Calculated properties

Q: What does r²SCAN give for hexagonal intermetallic SrPd2Ga3 (space group #191)?
A: The states at the Fermi level is 0.49 per eV per atom.

Task: estimate the r²SCAN+rVV10 result for monoclinic Ba2AgAlS4 (barium silver aluminum sulfide) (space group #14).
Answer: band centre from the valence band top (filled shells, S 3p) -1.92 eV

Task: estimate the r²SCAN+U result for cubic Ba2BiFeO6 (barium bismuth iron oxide) (space group #225).
Answer: shear modulus 83.8 GPa, Young's modulus 210 GPa, Poisson ratio 0.25, density 7.47 g/cm³, hydrostatic bulk modulus 141 GPa and universal anisotropy index 0.07

Q: What does r²SCAN give for tetragonal intermetallic MgAl8 (space group #139)?
A: The colour CIELAB (L*) is 96, the colour CIELAB (a*) is 0.00, the colour CIELAB (b*) is 0.00 and the colour CIELAB (C*) is 1.